charge-compensated Y-doped HfO2, space group Pbcn (No. 60), 6.25% cation-site doping, 1.56% of O sites vacant, on a (001) polar-phase template at -2% epitaxial strain, in its own energetically favored orientation, one Hf30Y2O63 quasirandom configuration | HSE06 on r²SCAN+rVV10 geometries (remark: not checked against measurements) | film energy relative to the polar orthorhombic phase (Pca2_1) film -8.9 meV per formula unit
HfO2 (polar orthorhombic Pca2₁) doped with Sc on 6.25% of the cation sublattice and charge-balanced by vacancies on 1.56% of O sites, on a (111) polar-phase template at +2% epitaxial strain, in its own energetically favored orientation, one Hf30Sc2O63 quasirandom configuration | DFT (LDA) (remark: not checked against measurements) | film energy relative to the polar orthorhombic phase (Pca2_1) film 0.0 meV per formula unit
antipolar orthorhombic (Pbca) ZrO2 doped with 6.25 cat.% Ga, charge-compensated by oxygen vacancies on 1.56% of the O sites, on a (001) polar-phase template at -2% epitaxial strain, in its own energetically favored orientation, one Zr30Ga2O63 quasirandom configuration | r²SCAN+rVV10 (remark: not checked against measurements) | film energy relative to the polar orthorhombic phase (Pca2_1) film -22.9 meV per formula unit
antipolar orthorhombic (Pbca) ZrO2, clamped to the polar phase's (011) plane at +1% biaxial strain, in its own lowest orientation | DFT (r2SCAN) (remark: not checked against measurements) | film energy relative to the polar orthorhombic phase (Pca2_1) film -3.4 meV per formula unit
tetragonal (P42/nmc) ZrO2 with Zn on 3.12% of the cation sites and compensating vacancies on 1.56% of the O sites, clamped to the polar phase's (111) plane at +2% biaxial strain, in its own lowest orientation, one quasi-random Zr31ZnO63 cell | DFT (PBEsol) (remark: the same calculation in r2SCAN+rVV10 missed its lab check; the tetragonal cell is distorted, and is tetragonal only on average) | film energy relative to the polar orthorhombic phase (Pca2_1) film -1.5 meV per formula unit
monoclinic P21/c HfO2 with 3.12% anion-site N doping and 1.56% of O sites vacant for charge compensation, coherent with the polar phase's (111) plane at 0% biaxial strain, in its own energetically preferred orientation, Hf32O61N2 simulation cell | DFT (LDA) (remark: not checked against measurements; the monoclinic phase is strongly distorted) | film energy relative to the polar orthorhombic phase (Pca2_1) film 53.0 meV per formula unit
Be-substituted m-phase Hf0.5Zr0.5O2 (P21/c) with a Be cation fraction of 3.12% and a compensating O-vacancy fraction of 1.56%, on a (111) polar-phase template at -2% epitaxial strain, in its own energetically favored orientation, one Zr16Hf15BeO63 quasirandom configuration | DFT (LDA) (remark: not checked against measurements; the monoclinic phase is strongly distorted) | film energy relative to the polar orthorhombic phase (Pca2_1) film 8.7 meV per formula unit